Simulation summary

crystal & space group & system & method & remark & result \\
\hline
Fe on Mo's site in free-standing monolayer 2H-MoSe2 & - & - & HSE06 & such values missed their lab check & transition level ε(2+/+) measured from the VBM -0.51 eV; transition level ε(2+/+) measured down from the CBM 2.48 eV; (+2/+1) transition level referenced to vacuum -6.23 eV; transition level ε(+/0) measured from the VBM 0.40 eV; transition level ε(+/0) measured down from the CBM 1.58 eV; (+1/0) transition level referenced to vacuum -5.33 eV \\
interstitial O in amorphous In-Ga-Zn-O with an In:Ga:Zn atomic ratio of 1:2:1 & - & where, in charge state 0, a peroxide bond joins an O lying 2.03 Å from Zn and 2.17 Å from In to an O lying 2.18, 2.25 and 2.52 Å from three In atoms & r²SCAN & a learned potential made the glass; not checked against measurements, and a related check on crystals missed; one site in one model & transition level ε(0/2−) measured from the VBM 0.36 eV \\
monoclinic HfO2 & P21/c & Na on Hf's site, net spin 2 μB at charge +1 and 1 μB at charge 0 & HSE06 & the same atoms are lower as another defect & transition level ε(+/0) measured from the VBM 0.62 eV; transition level ε(+/0) measured down from the CBM 5.10 eV \\
beta-gallia & C2/m, no. 12 & oxygen-site nitrogen, O site, CN = 3 (Ga), d$_{avg}$ = 1.91 Å, M = 0 μB (q = +3), 1 μB (q = +2), metastable at q = +3 & HSE06 & one charge is never the lowest (negative U); a lower electronic state was found & transition level ε(3+/2+) measured from the VBM 0.64 eV; transition level ε(3+/2+) measured down from the CBM 3.56 eV \\
monoclinic zirconium oxide & P2$_1$/c, no. 14 & oxygen-site silicon, Wyckoff position 4e, coordinated by 3 Zr and 1 O at an average distance of 2.21 Å & r2SCAN with HSE06 band edges & the host's gap may be too narrow & transition level ε(2+/0) measured from the VBM 4.18 eV; transition level ε(2+/0) measured down from the CBM 1.03 eV \\
a-In-Zn-O (In:Zn = 5:1) containing an O_i defect & - & at a site where it rests at charge 0 as a peroxide ion, with O bonded to Zn at 1.98 Å, Zn at 2.05 Å, In at 2.22 Å, and O bonded to Zn at 2.01 Å, In at 2.42 Å, In at 2.44 Å & r²SCAN & a learned potential made the glass; not checked against measurements, and a related check on crystals missed; one site in one model; includes a lasting rearrangement of the glass & transition level ε(0/2−) measured from the VBM 0.52 eV \\
h-boron nitride & - & interstitial silicon & DD-RSH-CAM & a lower state may be missing; a charge may not be stable; this method missed its lab check & transition level ε(2+/+) measured from the VBM 3.13 eV; transition level ε(2+/+) measured down from the CBM 3.60 eV; transition level ε(+/0) measured from the VBM 3.36 eV; transition level ε(+/0) measured down from the CBM 3.37 eV \\
tetragonal perovskite barium titanium oxide & - & interstitial sodium & DD-RSH-CAM & the perfect host is probably unstable at 0 K; a lower state may be missing; this method missed its lab check & transition level ε(+/0) measured from the VBM 3.62 eV; transition level ε(+/0) measured down from the CBM 0.72 eV \\
indium gallium zinc oxide & R3m, no. 160 & indium-site beryllium & HSE06 & the host's gap may be too narrow; not checked against measurements & transition level ε(+/−) measured from the VBM 1.08 eV; transition level ε(+/−) measured down from the CBM 1.96 eV \\
O on Se's site in free-standing monolayer SnSe (puckered) & - & - & rev-vdW-DF2 & an unsure charge correction; such values missed their lab check & transition level ε(2+/0) measured from the VBM -0.50 eV; transition level ε(2+/0) measured down from the CBM 1.51 eV; (+2/0) transition level referenced to vacuum -5.03 eV \\
Al_i in amorphous AlN & - & averaged over cells with only the lowest-energy site of each counted & HSE06 on r2SCAN geometries & not checked against measurements; a learned potential made the glass; charge or spin leaves the guest in some cells; an electronic state is unsure & transition level ε(+/0) measured from the VBM 2.91 eV \\
α-quartz silicon dioxide & - & complex formed by silicon-site arsenic and interstitial hydrogen, spin state with total moment 1 μB for defect charge -1 and 0 μB for defect charge -2, metastable form of the defect at charge -1 & HISS & one charge is never the lowest (negative U); the pair isn't bound at some charges; this method missed its lab check & transition level ε(−/2−) measured from the VBM 7.13 eV; transition level ε(−/2−) measured down from the CBM 1.84 eV \\